- V_O near the a-HfO2/1L-WS2 interface, 3.2 Å into the amorphous HfO2 from interface 1, total charge +1, reaction: H in the O vacancy → the vacancy + H on a nearby anion: r2SCAN+rVV10 (remark: one path at one site in one model; the products have a lower arrangement; only H's modes are counted; not checked against measurements) change in forward barrier height due to zero-point energy, for hydrogen -0.045 eV, ZPE correction to the forward barrier (D) -0.032 eV, zero-point energy correction to the reverse barrier for hydrogen -0.148 eV, ΔE_ZPE,rev (D) -0.105 eV, zero-point energy contribution to ΔE of reaction, with hydrogen 0.104 eV, reaction-energy shift from zero-point motion for ²H 0.073 eV